{"formula": "LiMnW2O8", "sg": "C2/c, No. 15", "xc": "r2SCAN+U", "bulk elastic modulus [GPa]": 122}
{"formula": "Ca2RhCu3", "sg": "R-3m, No. 166", "xc": "r2SCAN meta-GGA", "bulk elastic modulus [GPa]": 90}
{"formula": "La6FeSn2", "sg": "Fm-3m", "case": "temperature: 1200", "xc": "PET-MAD, by classical dynamics at 300 K", "coefficient of linear thermal expansion (CLTE) at room temperature from MD simulations using a universal machine-learning potential [×10⁻⁶ K⁻¹]": 13.6}
{"formula": "Ba3Zn2Ga", "sg": "C2/c, No. 15", "xc": "DFT (PBEsol)", "V/N [Å3/atom]": 32.6}